When an In atom (with a share of the trapped electrons; neighbours O at 2.15, 2.15, 2.22, 2.23 and 2.50 Å; nearest metal In at 2.98 Å; 2.0 Å from the defect) at an O vacancy holding one H (charge -1; as H on metal; the missing O was bonded to 2 Ga and 1 Zn; nearest metals In at 2.0 Å, In at 2.1 Å, In at 2.4 Å, Ga at 2.8 Å and Ga at 3.5 Å) in InGaZnO4 in the amorphous state is calculated with r2SCAN (remark: a learned potential made the glass; it may ionize in a larger cell; metals trap two of the electrons, and in HSE06 such forms are almost never as stable as charge +1), the change in atomic-sphere s occupancy Δns (same atom, with the defect minus without) is 0.05.